First-principles data

Compound & Case & Theory & Remark & Result \\
\hline
a-InGaZnO4 (cooling rate 270 K/ps) & O atom (bonded to 3 In and 1 Zn; 3.49 Å from the defect) at an O vacancy (charge 0; the missing O was bonded to 2 In and 2 Zn; nearest metals Zn at 1.5 Å, Zn at 1.9 Å, In at 1.9 Å, In at 2.4 Å and Ga at 3.5 Å) & HSE06 on r²SCAN geometries & such values missed their lab check; a learned potential made the glass & NQCC C_Q for ¹⁷O 3.56 MHz \\
amorphous Ga-Zn oxide (Ga:Zn = 2:1) & O atom (bonded to 2 Ga and 2 Zn; to 2 Ga and 1 Zn without the defect; 3.72 Å from the defect) at interstitial H (charge +1; as a hydroxyl; nearest metals Zn at 2.3 Å, Ga at 2.4 Å, Zn at 2.6 Å, Zn at 2.8 Å and Ga at 3.1 Å) & HSE06 on r²SCAN geometries & such values missed their lab check; a learned potential made the glass & NQCC C_Q for ¹⁷O -4.19 MHz \\
amorphous In-Ga-Zn oxide (In:Ga:Zn = 1:3:2) & O atom (bonded to 1 In and 3 Zn; to 1 In and 2 Zn without the defect; 2.73 Å from the defect) at interstitial H (charge -1; as H on metal; nearest metals In at 1.8 Å, Ga at 2.7 Å, Ga at 2.7 Å, Zn at 2.8 Å and Zn at 2.9 Å) & HSE06 on r²SCAN geometries & such values missed their lab check; a learned potential made the glass; usually not the lowest form at this charge & NQCC C_Q for ¹⁷O -2.65 MHz \\
non-crystalline In-Zn oxide of metal composition In:Zn = 2:1 & O atom (bonded to 3 In and 1 Zn; 3.38 Å from the defect) at interstitial H (charge -1; as a hydroxyl; nearest metals In at 2.5 Å, Zn at 2.6 Å, In at 2.7 Å, In at 2.9 Å and In at 2.9 Å) & HSE06 on r²SCAN geometries & such values missed their lab check; a learned potential made the glass; it may ionize in a larger cell; metals trap two of the electrons, and in HSE06 such forms are almost never as stable as charge +1; includes a lasting rearrangement of the glass & NQCC C_Q for ¹⁷O 4.10 MHz \\
amorphous 4:1:1 indium-gallium-zinc oxide & O atom (bonded to 2 In and 1 Ga; to 3 In and 1 Ga without the defect; 1.68 Å from the defect) at interstitial H (charge -1; as a hydroxyl; nearest metals Ga at 2.5 Å, In at 2.6 Å, In at 2.7 Å, Ga at 2.8 Å and In at 3.1 Å) & HSE06 on r²SCAN geometries & such values missed their lab check; a learned potential made the glass; metals trap two of the electrons, and in HSE06 such forms are almost never as stable as charge +1; includes a lasting rearrangement of the glass & NQCC C_Q for ¹⁷O 2.05 MHz \\
amorphous 1:1:2 indium-gallium-zinc oxide & O atom (bonded to 2 In, 1 Ga and 1 Zn; 3.45 Å from the defect) at an O vacancy (charge 0; the missing O was bonded to 2 In and 2 Zn; nearest metals Zn at 1.7 Å, In at 1.8 Å, In at 2.5 Å, Zn at 2.6 Å and Zn at 3.5 Å) & DFT (r2SCAN) & such values missed their lab check; a learned potential made the glass & NQCC C_Q for ¹⁷O -2.01 MHz; asymmetry parameter η of the electric field gradient tensor 0.56 \\
amorphous In-Ga-Zn oxide (In:Ga:Zn = 2:1:1) & O atom (bonded to 2 In, 1 Ga and 1 Zn; 2.71 Å from the defect) at an O vacancy (charge +2; the missing O was bonded to 3 In; nearest metals In at 2.2 Å, In at 2.5 Å, Ga at 2.7 Å, Zn at 2.7 Å and Zn at 2.8 Å) & DFT (r2SCAN) & such values missed their lab check; a learned potential made the glass; includes a lasting rearrangement of the glass & NQCC C_Q for ¹⁷O 2.32 MHz; asymmetry parameter η of the electric field gradient tensor 0.55 \\
non-crystalline In-Zn oxide of metal composition In:Zn = 5:1 & O atom (bonded to 3 In and 1 Zn at 2.15 to 2.24 Å), defect-free, quenched sample 1 & r²SCAN with semicore states & such values missed their lab check; a learned potential made the glass & NQCC C_Q for ¹⁷O 2.06 MHz \\
amorphous In-Ga-Zn oxide (In:Ga:Zn = 5:1:3) & O atom (bonded to 3 In and 1 Zn at 1.98 to 2.44 Å), defect-free, quenched sample 2 & LAK on r²SCAN geometries & such values missed their lab check; a learned potential made the glass & NQCC C_Q for ¹⁷O 3.47 MHz \\
amorphous 5:1:6 indium-gallium-zinc oxide & O atom (bonded to 1 In and 3 Zn; 3.38 Å from the defect) at an O vacancy (charge +2; the missing O was bonded to 1 In, 1 Ga and 2 Zn; nearest metals Zn at 2.0 Å, Ga at 2.1 Å, In at 2.3 Å, Zn at 2.8 Å and Zn at 3.0 Å) & DFT (r2SCAN) & such values missed their lab check; a learned potential made the glass & NQCC C_Q for ¹⁷O 2.73 MHz; asymmetry parameter η of the electric field gradient tensor 0.85 \\
amorphous In-Ga-Zn oxide (In:Ga:Zn = 2:1:3) & O atom (bonded to 3 In and 1 Zn; 3.59 Å from the defect) at interstitial H (charge -1; as H on metal; nearest metals Ga at 1.6 Å, Ga at 2.0 Å, Zn at 2.6 Å, Zn at 3.1 Å and In at 3.3 Å) & LAK on r²SCAN geometries & such values missed their lab check; a learned potential made the glass; usually not the lowest form at this charge & NQCC C_Q for ¹⁷O 3.85 MHz \\
amorphous 10:1:1 indium-gallium-zinc oxide & O atom (bonded to 4 In; 2.89 Å from the defect) at an O vacancy holding two H (charge 0; as two H on metals; the missing O was bonded to 4 In; nearest metals In at 2.1 Å, In at 2.2 Å, In at 2.3 Å, In at 2.3 Å and In at 3.4 Å) & HSE06 on r²SCAN geometries & such values missed their lab check; a learned potential made the glass & NQCC C_Q for ¹⁷O 1.38 MHz \\
amorphous 2:1:2 indium-gallium-zinc oxide & O atom (bonded to 2 In and 1 Zn at 2.00 to 2.09 Å), defect-free, quenched sample 3 & DFT (r2SCAN) & such values missed their lab check; a learned potential made the glass & NQCC C_Q for ¹⁷O 4.63 MHz; asymmetry parameter η of the electric field gradient tensor 0.87 \\
non-crystalline In-Ga oxide of metal composition In:Ga = 1:1 & O atom (bonded to 2 In and 1 Ga; 2.65 Å from the defect) at interstitial H (charge -1; as H on metal; nearest metals Ga at 1.8 Å, In at 2.0 Å, In at 2.7 Å, In at 3.1 Å and In at 3.4 Å) & DFT (r2SCAN) & such values missed their lab check; a learned potential made the glass; usually not the lowest form at this charge; includes a lasting rearrangement of the glass & NQCC C_Q for ¹⁷O -2.97 MHz; asymmetry parameter η of the electric field gradient tensor 0.88 \\
non-crystalline Ga-Zn oxide of metal composition Ga:Zn = 5:1 & O atom (bonded to 3 Ga at 1.85 to 1.90 Å), defect-free, quenched sample 1 & DFT (r2SCAN) & such values missed their lab check; a learned potential made the glass & NQCC C_Q for ¹⁷O 6.33 MHz; asymmetry parameter η of the electric field gradient tensor 0.26 \\
Ga2O3 with an amorphous structure & O atom (bonded to 3 Ga; 2.88 Å from the defect) at interstitial H (charge -1; as a hydroxyl; nearest metals Ga at 2.4 Å, Ga at 2.4 Å, Ga at 2.5 Å, Ga at 2.8 Å and Ga at 3.2 Å) & LAK on r²SCAN geometries & such values missed their lab check; a learned potential made the glass; metals trap two of the electrons, and in HSE06 such forms are almost never as stable as charge +1; includes a lasting rearrangement of the glass & NQCC C_Q for ¹⁷O 6.21 MHz \\
amorphous 1:1:4 indium-gallium-zinc oxide & O atom (neighbours Zn at 1.93 Å (which has 4 O), Zn at 1.97 Å (4 O), In at 2.04 Å (5 O); 2.77 Å from the defect) at interstitial H (charge -1; as H on metal; nearest metals Zn at 1.6 Å, Zn at 2.0 Å, Zn at 2.5 Å, Zn at 2.7 Å and Zn at 3.1 Å) & HSE06 on r²SCAN geometries & such values missed their lab check; a learned potential made the glass; usually not the lowest form at this charge; the sign means little, as η is near 1 & NQCC C_Q for ¹⁷O 4.48 MHz; asymmetry parameter η of the electric field gradient tensor 0.98 \\
amorphous In-Ga-Zn oxide (In:Ga:Zn = 1:2:1) & O atom (bonded to 1 In, 1 Ga and 1 Zn; 2.27 Å from the defect) at an O vacancy holding one H (charge -1; as H on metal; the missing O was bonded to 2 In and 1 Ga; nearest metals Ga at 1.6 Å, In at 1.9 Å, In at 2.3 Å, In at 3.2 Å and Zn at 3.3 Å) & LAK on r²SCAN geometries & such values missed their lab check; a learned potential made the glass; metals trap two of the electrons, and in HSE06 such forms are almost never as stable as charge +1 & NQCC C_Q for ¹⁷O 5.03 MHz \\
amorphous 3:1:2 indium-gallium-zinc oxide & O atom (bonded to 3 In; 1.72 Å from the defect) at interstitial H (charge +1; as a hydroxyl; nearest metals In at 2.4 Å, In at 2.6 Å, In at 2.8 Å, In at 2.9 Å and In at 3.4 Å) & DFT (r2SCAN) & such values missed their lab check; a learned potential made the glass & NQCC C_Q for ¹⁷O 3.80 MHz; asymmetry parameter η of the electric field gradient tensor 0.59 \\
amorphous In-Ga-Zn oxide (In:Ga:Zn = 4:2:3) & O atom (bonded to 2 In and 1 Zn; 2.53 Å from the defect) at an O vacancy (charge 0; the missing O was bonded to 1 In and 2 Ga; nearest metals Ga at 1.5 Å, In at 1.7 Å, Ga at 2.9 Å, In at 3.0 Å and Zn at 3.2 Å) & LAK on r²SCAN geometries & such values missed their lab check; a learned potential made the glass & NQCC C_Q for ¹⁷O 5.41 MHz \\